Calculated properties

According to r²SCAN, ytterbium thioaluminate (space group Cccm, #66) (at 600 K) has a 50% quantile of the κ_L-weighted phonon frequency distribution for a 100 nm grain size of 136 cm⁻¹ and a 90% quantile of the κ_L-weighted phonon frequency distribution for a 100 nm grain size of 330 cm⁻¹.
According to r2SCAN+rVV10, beryllium iodide (space group I41/acd, #142) (at 600 K) has a 50% quantile of the κ_L-weighted phonon frequency distribution for a 100 nm grain size of 22 cm⁻¹ and a 90% quantile of the κ_L-weighted phonon frequency distribution for a 100 nm grain size of 86 cm⁻¹.